Simulation summary

Task: estimate the PBEsol on HSE06 geometries result for the C–Cu complex (C_{O}–Cu_{i}) in α-Al2O3 (charge +1, spin 1, about C1 symmetry, nucleus: Cu with 1 C at 1.89 Å, 5 O at 1.98 to 2.11 Å and 2 Al at 2.21 to 2.27 Å, part of the defect, 1.89 Å from the atom with the most spin) (remark: transition-metal guests' couplings missed their lab check; much of the isotropic part may be the PAW potential's error; the orbital term is left out, and may be large).
Answer: A_iso(⁶³Cu) 187 MHz

Task: estimate the r2SCAN on HSE06 geometries result for the Ba–Cu complex (Ba_{Hf}–Cu_{i}) in monoclinic HfO2 (space group P2_1/c) (charge 0, spin 1/2, about C1 symmetry, nucleus: Cu with 4 O at 1.90 to 1.93 Å and 2 Hf at 2.55 to 2.56 Å, part of the defect and with the most spin) (remark: transition-metal guests' couplings missed their lab check; much of the isotropic part may be the PAW potential's error; the orbital term is left out, and may be large).
Answer: A_iso(⁶³Cu) -356 MHz